DFT-r2SCAN gives Mo grain boundary diffusion along the Σ9 (221)[1-10] symmetric tilt boundary in fcc Rh (remark: this method missed its lab check) an activation energy including any defect formation (along [1-10]) of 2.50 eV, an activation energy including any defect formation (along [11-4]) of 2.54 eV, an activation energy in the easiest direction minus the bulk's of -1.43 eV and an activation energy in the easiest direction minus the bulk's, plus the segregation energy of -1.60 eV. HSE06-D3(BJ)//r2SCAN+rVV10 gives the etch step (*O)3Si(CH3) + HCl(g) → (*O)2SiCl(CH3) + *OH (HCl breaking the Si-O back bond) on Si-CH3-terminated α-cristobalite SiO2(101) at 4.9 groups nm⁻² (1.63 nm² cell) (remark: r2SCAN+rVV10 missed its lab check on barriers) an activation barrier (from the adsorbed state) of 1.62 eV, a transition-state energy (relative to the separated reactants) of 1.28 eV and a reverse barrier of 0.62 eV. DD-r2SCAN gives the Nb-H pair (Nb_Hf–H_i) in m-HfO2 (net spin 1 μB at charge -1 and 2 μB at charge -2, in a metastable form at charge -1) (remark: the pair isn't bound at some charges) a mass-weighted displacement ΔQ between the charge states (-1/-2) of 1.62 amu^½ Å and a largest displacement of an atom between the charge states (-1/-2) of 0.13 Å. rev-vdW-DF2//r2SCAN+rVV10 gives the ligand transfer F* + Si(CH3)4 → CH3* + SiF(CH3)3, which hands CH3 to a top Ga atom (originally bonded to 3 N and 3 F) on (0001) surface of GaN with an F : top-Ga ratio of 3 : 4 (1.40 nm² cell) (remark: not checked against measurements; the polar slab has an unscreened field) an adsorption energy before reaction (negative if bound) of -0.76 eV and a reaction energy (from the separated reactants to the adsorbed products, before desorption) of -1.33 eV. CCSD(T)//ωB97X-D3(BJ) gives the gas-phase dissociative electron attachment e⁻ + AsMe2(tBu) → AsMe(tBu)⁻ + CH3 (remark: not checked against measurements) a thermochemical threshold energy at 0 K of 1.84 eV. LAK on r2SCAN geometries gives an In atom (bonded to 6 O; 4.00 Å from the defect) at an O vacancy holding two H (charge 0; as two H on metals; the missing O was bonded to 3 In and 1 Zn; nearest metals In at 2.1 Å, In at 2.1 Å, Zn at 2.3 Å, In at 2.5 Å and Zn at 2.9 Å) in amorphous In-Ga-Zn oxide (In:Ga:Zn = 3:1:1) (remark: such values missed their lab check, which had only other elements; a learned potential made the glass) a quadrupole coupling C_Q of ¹¹⁵In of -404 MHz. r2SCAN on HSE06 geometries gives the Y-vacancy pair (YLa–VO) in hexagonal La2O3 [No. 164] (charge +1, spin 1/2, on the O site with 6 La at a mean 2.73 Å, about Cs symmetry, nucleus: La with 7 O at 2.35 to 2.74 Å, 7.33 Å from the atom with the most spin) a net spin on the atom (in its Voronoi cell) of 0.001 electrons. LAK on r2SCAN geometries predicts that an O atom (bonded to 3 In; 2.86 Å from the defect) at an O vacancy (charge +2; the missing O was bonded to 3 In and 1 Ga; nearest metals In at 2.4 Å, In at 2.5 Å, Ga at 2.6 Å, In at 2.8 Å and Zn at 3.4 Å) in amorphous In-Ga-Zn oxide (In:Ga:Zn = 5:1:6) (remark: such values missed their lab check; a learned potential made the glass) has a quadrupole coupling C_Q of ¹⁷O of 4.86 MHz. r2SCAN with a full core hole gives an O atom (of a hydroxyl; neighbours In at 2.26 Å (which has 5 O), In at 2.27 Å (6 O), In at 2.37 Å (6 O); H at 0.978 Å; 0.98 Å from the defect) at interstitial H (charge +1; as a hydroxyl; nearest metals In at 2.6 Å, In at 2.7 Å, In at 2.7 Å, In at 2.8 Å and In at 2.9 Å) in amorphous In-Zn oxide (In:Zn = 1:1) (remark: such values missed their lab check; a learned potential made the glass) a shift of the onset of the O K-edge absorption (relative to the same atom without the defect) of 2.27 eV and a shift of the centroid of the O K-edge absorption (relative to the same atom without the defect) of 0.88 eV. G0W0@ωB97X-D3(BJ)//ωB97X-D3(BJ) predicts that gaseous PdCp2 (name: bis(cyclopentadienyl)palladium) (remark: not checked against measurements; a ground state's spin is unsure) has a binding energy of occupied level 13 (counted from the highest, with levels of like energy grouped) of 13.7 eV, a binding energy of occupied level 14 (counted from the highest, with levels of like energy grouped) of 13.8 eV, a binding energy of occupied level 15 (counted from the highest, with levels of like energy grouped) of 17.3 eV, a binding energy of occupied level 16 (counted from the highest, with levels of like energy grouped) of 17.8 eV, a binding energy of occupied level 17 (counted from the highest, with levels of like energy grouped) of 22.2 eV and a binding energy of occupied level 18 (counted from the highest, with levels of like energy grouped) of 26.7 eV. ωB97M-V//r2SCAN+rVV10 gives the reaction OH* + H* → O* + H2(g) (elimination from an adsorbed fragment; the group's H leaves with the other site's H, and its O atom bonds to that site) at two neighbouring top atoms (Al-OH and Al-H) on AlN(0001) with co-adsorbed H on surrounding sites (H on three top atoms in four, 1.00 nm² cell) (remark: not checked against measurements; the surface rearranged as it relaxed) an activation barrier (from the start of the path) of 0.93 eV and a reverse barrier (from the adsorbed products) of 0.51 eV. transition-state theory on HSE06-D3(BJ)//r2SCAN+rVV10 with a ωB97M-V cluster correction gives the reaction N-H* + InCp → N-In* + CpH (first ligand exchange) on β-Si3N4(0001) surface with 6.0 NH2/nm² and 6.0 NH/nm² (1.50 nm² cell) (remark: r2SCAN+rVV10 missed its lab check on barriers) a log10 of the rate of crossing the barrier in s⁻¹ (from the gas at 1 Torr, per free site, 100 °C) of -9.2, a log10 of the rate of crossing the barrier in s⁻¹ (from the gas at 1 Torr, per free site, 200 °C) of -7.0, a log10 of the rate of crossing the barrier in s⁻¹ (from the gas at 1 Torr, per free site, 300 °C) of -5.6, a log10 of the rate of crossing the barrier in s⁻¹ (from the gas at 1 Torr, per free site, 400 °C) of -4.5, a log10 of the rate constant of crossing the barrier in s⁻¹ (from the adsorbed state, 100 °C) of -4.3 and a log10 of the rate constant of crossing the barrier in s⁻¹ (from the adsorbed state, 200 °C) of -0.9. a mean-field microkinetic model on rev-vdW-DF2 (worse than guessing on published processes) gives thermal ALD of CoSi2 on Co/Si-terminated CoSi2(110) from CoCl2, then Si2H6 (doses: 10 Pa for 2 s then 100 Pa for 10 s, with 5 s purges) (remark: this model missed its lab check; growth may be false or begin too cold, as the functionals may put it too far downhill; growth from the precursor alone may be false; some by-products' volatility is assumed; rests on which adsorbates are assumed to crowd each other; the precursor would condense; the film may be impure; a dose's limit may be the assumed depth at some temperatures; near this end, growth may be false, as a reactant would probably just condense) a lowest temperature of the ALD window (scanned from 50 to 400 °C) of 50 °C and a highest temperature of the ALD window (scanned from 50 to 400 °C) of 175 °C. RPBE//rev-vdW-DF2 gives the reaction SiH3CH3* → SiH2CH3* + H* on Co/Si-terminated CoSi(100) precovered with 3.4 CH2CHCH2 per nm² (1.17 nm² cell) (remark: the layer rearranges into a higher form than its reference, and a lower one may exist; the barrier may be too high, as the path starts above the reactants' lowest state) a reverse activation barrier from the separately adsorbed products of 0.18 eV. DFT-r2SCAN predicts that an O atom (bonded to 2 Ga and 1 Zn; 2.55 Å from the defect) at interstitial H (charge +1; as a hydroxyl; nearest metals Ga at 2.5 Å, Ga at 2.5 Å, Ga at 2.8 Å, Zn at 3.1 Å and Zn at 3.3 Å) in amorphous Ga-Zn oxide (Ga:Zn = 5:1) (remark: such values missed their lab check; a learned potential made the glass) has a quadrupole coupling C_Q of ¹⁷O of 5.56 MHz and a field-gradient asymmetry η of 0.10. PBEsol on rescaled r2SCAN geometries predicts that an interstitial Ar atom (Ar_i) in AlCTi2 [No. 194] (most stable site, Ar next to 2 Ti and 3 Al, host Al displaced off the lattice sites, Ar taken from Ar gas) (remark: not checked against measurements) has a solution energy (without zero-point energy) of 5.50 eV and a solution energy (with zero-point energy from r2SCAN) of 5.54 eV.